H–Si(100)(2×1) with one Si–H bond per dimer atom, band of the symmetric C-H stretch of CH3 bonded to N (4 modes per cell) at the reacting site after the step Si-H* + HfCp(NMe2)3 → Si-Hf(C5H5)(NMe2)2* + HNMe2, 1.2 nm² supercell | r2SCAN+rVV10 (remark: the product may have lower forms) | lowest harmonic normal-mode frequency within the band 2919 1/cm | ω_harm (highest mode of the band) 2946 1/cm | ν̃_harm (E ⊥ surface) 2943 1/cm | harmonic vibrational frequency (E ∥ surface) 2935 1/cm
(101)-oriented alpha-cristobalite SiO2 with 4.9 surface NH2 sites per nm², band of the umbrella of CH3 bonded to Si (3 modes per cell) at the reacting site after the step N-H* + SiMe3(NMe2) → N-SiMe3* + HNMe2, 1.6 nm² supercell | r2SCAN+rVV10 (remark: such values missed their lab check in r2SCAN+rVV10; one of several forms of this termination; the product may have lower forms) | lowest harmonic normal-mode frequency within the band 1251 1/cm | ω_harm (highest mode of the band) 1266 1/cm | ν̃_harm (E ⊥ surface) 1262 1/cm | harmonic vibrational frequency (E ∥ surface) 1255 1/cm